DFT results

SrCaU2O8 (space group P2/m) by MACE-MPA-0 (machine-learned potential) → formation energy per atom -3.4 eV per atom
SnPO3F (space group P21/c), two-dimensional (2D) nanosheet, 1L by r²SCAN (remark: doubtful: it includes the strain energy of another functional's geometry) → formation energy per atom -2.2 eV per atom
Na3Pb2Cl8 (space group P-1) by PBEsol → formation energy per atom -1.3 eV per atom
Ba2Bi5As (space group Cm) by r²SCAN → formation energy per atom -0.6 eV per atom
Hf12IrPt3 (space group Fm-3) by PET-MAD-S 1.6 (machine-learned potential) → formation energy per atom -0.5 eV per atom
Al2C (space group P63/mmc) by rVV10 (remark: doubtful: it includes the strain energy of another functional's geometry) → formation energy per atom 0.0 eV per atom
WPt3Cu2 (space group P4/mmm) by MS-PBEl (remark: doubtful: it includes the strain energy of another functional's geometry) → formation energy per atom -0.2 eV per atom
TaSn4S5Se5 (space group Cm), sheet, 1 layer by r2SCAN+rVV10 → formation energy per atom -0.5 eV per atom
NbSn2S6 (space group C2/m), two-dimensional (2D) nanosheet, 1L by rVV10 → formation energy per atom -0.6 eV per atom
Ba2CdTeO6 (space group Fm-3m) by r²SCAN → formation energy per atom -2.2 eV per atom
Al5Sb3Se3 (space group Pmm2) by PET-OMAD-S+D3(BJ) (machine-learned potential) → formation energy per atom -0.3 eV per atom
Y5Ru4Ni (space group P4/mmm) by LDA (remark: doubtful: it includes the strain energy of another functional's geometry) → formation energy per atom -0.3 eV per atom
ZrTiAg (space group P4/nmm) by SevenNet-l3i5 (machine-learned potential) → formation energy per atom -0.1 eV per atom
BaSrTiSnO6 (space group F-43m) by WC → formation energy per atom -2.9 eV per atom
thortveitite-type Co2As2O7 by r²SCAN → formation energy per atom -1.3 eV per atom
SrPbZn2O2S2 (space group P3m1) by r2SCAN+rVV10 → formation energy per atom -1.6 eV per atom
KRhSe2 (space group R-3m) by PET-MAD-S 1.6 (machine-learned potential) → formation energy per atom -0.9 eV per atom
La3Pt4Cd4 (space group Immm) by r²SCAN → formation energy per atom -0.9 eV per atom
La2Pd6Al (space group P-3m1) by r²SCAN → formation energy per atom -0.9 eV per atom
ZrNb2VN4 (space group Pmm2) by r²SCAN → formation energy per atom -1.4 eV per atom
HfZrTi3N5 (space group I4mm) by r²SCAN → formation energy per atom -1.9 eV per atom
YScPt (space group P-62m) by PET-OMAD-S (machine-learned potential) → formation energy per atom -0.9 eV per atom
Hf2ZrS4Se2 (space group Cm) by PET-OMat-S+D3(BJ) (machine-learned potential) → formation energy per atom -1.6 eV per atom
In5AlAsP3Sb2 (space group Pm) by SG4 → formation energy per atom -0.1 eV per atom
TiNbCAs (space group P-3m1) by MS0 (remark: doubtful: it includes the strain energy of another functional's geometry) → formation energy per atom -0.8 eV per atom
Mg2Zn3S4Te (space group R3m) by HSE06 → formation energy per atom -1.0 eV per atom
Sc3Ga4AlAs8 (space group Pm) by PBEsol → formation energy per atom -0.4 eV per atom
InAl3As3Sb (space group Cm) by r²SCAN → formation energy per atom -0.5 eV per atom
Mg2Sn3GeO6 (space group Cm) by r²SCAN → formation energy per atom -1.8 eV per atom
Ba2As3P3 (space group Cm) by PET-OMat-S (machine-learned potential) → formation energy per atom -0.6 eV per atom
PbSO3 (space group P21/m) by r²SCAN → formation energy per atom -1.5 eV per atom; vs measured: PbSO3 (phase not stated): formation enthalpy -669.9 kJ/mol (298 K)
Mg3Zr2TaZn3Sn3 (space group P-1) by LDA (remark: doubtful: it includes the strain energy of another functional's geometry) → formation energy per atom -0.2 eV per atom